Compound & Space group & System & lab value & Theory & Remark & Result \\
\hline
Ca3Au8Al3 & C2/m & - & - & DFT (r2SCAN) & metallic, and in good metals electrons carry most of the heat & bulk over shear modulus 2.92; longitudinal sound speed 3.29 km/s; transverse sound speed 1.59 km/s; mean sound speed 1.79 km/s; Debye temperature 196 K; minimum lattice thermal conductivity 0.49 W/(m K) \\
Ba2Pt3AgSb4 & P-4m2 & - & - & r²SCAN+rVV10 & - & plasma frequency 3.86 eV; rms Fermi velocity 5.20 ×10⁵ m/s; resistivity times mean free path 20.2 ×10⁻¹⁶ Ω m²; lowest plasma frequency 2.64 eV; highest plasma frequency 4.34 eV; resistivity times mean free path along best axis 16.1 ×10⁻¹⁶ Ω m² \\
La2Y3ScTe6 & C2/m & - & - & r²SCAN+rVV10 & - & elastic constant (C11) 143 GPa; elastic constant (C12) 23.6 GPa; elastic constant (C13) 30.1 GPa; elastic constant (C22) 97.0 GPa; elastic constant (C23) 74.4 GPa; elastic constant (C33) 92.3 GPa \\
Ca2ZrNbN4 & P2/m, #10 & - & - & DFT (r2SCAN) & - & colour CIELAB (L*) 54; colour CIELAB (a*) -6; colour CIELAB (b*) -15; colour CIELAB (C*) 16 \\
Pd5AuAs & P4/mmm, #123 & - & - & DFT (r2SCAN) & - & states at Fermi level with spin-orbit coupling 0.44 per eV per atom \\
YCl2F & Immm, #71 & - & - & r²SCAN+rVV10 shifted to the HSE06 gap & - & refractive index at 589 nm (along a) 1.78; refractive index at 589 nm (along b) 1.61; refractive index at 589 nm (along c) 1.72 \\
Ta3Se8Br6 & P-1, #2 & - & - & r²SCAN+rVV10 & - & electrons per atom (filled shells, Ta 5d) 3.7; electrons per atom (filled shells, Se 4p) 4.1; band centre from the Fermi level (filled shells, Se 4p) -3.74 eV; electrons per atom (filled shells, Br 4p) 5.3; band centre from the Fermi level (filled shells, Br 4p) -3.06 eV \\
K2ZnSiO4 & Pca21, #29 & - & K2ZnSiO4 (isometric): refractive index 1.622 (at 589 nm) & r²SCAN shifted to the HSE06 gap & - & refractive index at long wavelengths 1.63; electronic permittivity 2.64; refractive index at 589 nm 1.64; birefringence at long wavelengths 0.004; birefringence at 589 nm 0.004; Abbe number 60 \\
Sc2IrPd3Ge4 & P-4m2, #115 & Ir-193 Mossbauer data & - & DFT (r2SCAN) & - & isomer shift against Ir metal (Ir) -0.42 mm/s \\
Ta4AlGe & P4/mcc, #124 & - & - & DFT (r2SCAN) & - & electrons per atom (filled shells, Ta 5d) 4.0; band centre from the Fermi level (filled shells, Ta 5d) -2.30 eV; electrons per atom (filled shells, Al 3p) 2.4; band centre from the Fermi level (filled shells, Al 3p) -3.38 eV; electrons per atom (filled shells, Ge 4s) 1.2; band centre from the Fermi level (filled shells, Ge 4s) -10.28 eV \\
KGaSi & P-6m2, #187 & - & - & DFT (r2SCAN) & - & electron mass (in the ab plane) 0.36 m_e; electron mass (along c) 0.89 m_e \\
CaPtO3 & Pnma, #62 & - & - & DFT (r2SCAN) & - & energy above hull 52 meV/atom; cohesive energy 5.00 eV/atom; density 8.13 g/cm³; formation energy with spin-orbit coupling -1.759 eV/atom \\
Y3Rh7Zn2 & R-3m, #166 & - & - & DFT (r2SCAN) & metallic, and in good metals electrons carry most of the heat & bulk over shear modulus 2.81; longitudinal sound speed 5.14 km/s; transverse sound speed 2.53 km/s; mean sound speed 2.84 km/s; Debye temperature 329 K; minimum lattice thermal conductivity 0.86 W/(m K) \\
SrMn2Cl6 & P-31m, #162 & - & - & r²SCAN+U+rVV10 & - & mean Bader basin volume (Sr) 19.1 Å³; mean Bader basin volume (Mn) 11.2 Å³; mean Bader basin volume (Cl) 31.2 Å³ \\
Y2Ni3Ga5 & Ibam, #72 & - & - & DFT (r2SCAN) & - & volume 16.3 Å³/atom \\
Ti3Rh4Sn & Pmma & - & - & DFT (r2SCAN) & - & states at the Fermi level 0.67 per eV per atom \\
La2Rh4SnSb3 & P-4m2 & - & - & DFT (r2SCAN) & - & shear modulus 41.2 GPa; Young's modulus 111 GPa; Poisson ratio 0.35; density 8.97 g/cm³; hydrostatic bulk modulus 123 GPa; universal anisotropy index 0.18 \\
MgTiIr4Zn2 & P4/mmm, #123 & - & - & DFT (r2SCAN) & - & formation energy -0.55 eV/atom \\
CaAg6Au6 & Immm, #71 & - & - & DFT (r2SCAN) & - & states at the Fermi level per eV per atom of its element (Ca 3d) 0.30; states at the Fermi level per eV per atom of its element (Ag 4d) 0.039; states at the Fermi level per eV per atom of its element (Au 5d) 0.074 \\
C10H8ClN3O4 & P21, #4 & - & - & r²SCAN+rVV10 shifted to the HSE06 gap & - & onset of direct absorption at 1 per μm 3.63 eV; calculated onset above band gap 0.05 eV; onset of direct absorption at 10 per μm 3.67 eV; direct absorption at 589 nm 0.00 per μm; efficiency of an ideal solar cell 0.5 μm thick by direct absorption 0.8 % \\
Y2Ni9Al & Cmmm, #65 & - & - & DFT (r2SCAN) & - & plasma frequency 3.33 eV; rms Fermi velocity 2.87 ×10⁵ m/s; resistivity times mean free path 14.3 ×10⁻¹⁶ Ω m²; lowest plasma frequency 3.03 eV; highest plasma frequency 3.54 eV; resistivity times mean free path along best axis 13.4 ×10⁻¹⁶ Ω m² \\
ScNi2Al5 & I4/mmm, #139 & - & - & DFT (r2SCAN) & - & states at the Fermi level 0.37 per eV per atom \\
Co2Pt & Cmcm, #63 & - & - & DFT (r2SCAN) & - & formation energy -0.08 eV/atom \\
GdRhSi3 & I4mm, #107 & - & - & DFT (r2SCAN) & - & bulk modulus 129 GPa \\
Mg2CrNb2O8 & C2/c, #15 & - & - & r²SCAN+U & - & net magnetic moment 0.00 μB/atom \\
Ag2CuPSe4 & I-4 & - & - & r²SCAN shifted to the HSE06 gap & - & refractive index at long wavelengths 3.00; electronic permittivity 8.97; refractive index at 589 nm 3.73; birefringence at long wavelengths 0.002; birefringence at 589 nm 0.083; onset of direct absorption at 1 per μm 1.31 eV \\
Hf2ZrPd3 & P4/mmm, #123 & - & - & DFT (r2SCAN) & - & sizes of spin moments (with spin-orbit coupling, Zr) 0.33 μB; net spin moment (with spin-orbit coupling) 0.46 μB per formula unit \\
K4Y3ScTe8 & R-3m, #166 & - & - & r²SCAN+rVV10 & - & mean Bader basin volume (K) 22.2 Å³; mean Bader basin volume (Y) 16.5 Å³; mean Bader basin volume (Sc) 12.4 Å³; mean Bader basin volume (Te) 49.7 Å³ \\
C11H10Cl4N2Pd & P-1, #2 & - & - & r²SCAN+rVV10 & - & nearest neighbours (H–C) 1.08 Å; nearest neighbours (N–C) 1.34 Å; nearest neighbours (C–Cl) 1.78 Å; nearest neighbours (N–Pd) 2.02 Å; nearest neighbours (Pd–Cl) 2.30 Å \\
Li4AgAl & Immm & - & - & DFT (r2SCAN) & - & width of hyperbolic range 0.00 eV; mean interband ε2 from 800 to 2500 nm 37 \\
NaMg3(HPO4)2(PO4) & C2/c & - & - & r²SCAN shifted to the HSE06 gap & - & refractive index at long wavelengths 1.59; electronic permittivity 2.53; refractive index at 589 nm 1.60; birefringence at long wavelengths 0.041; birefringence at 589 nm 0.042; Abbe number 90 \\
Eu3GaP3 & Cmce, #64 & - & - & r²SCAN+rVV10 & - & nearest neighbours (Ga–P) 2.40 Å; nearest neighbours (Eu–Ga) 2.95 Å; nearest neighbours (Eu–P) 2.95 Å \\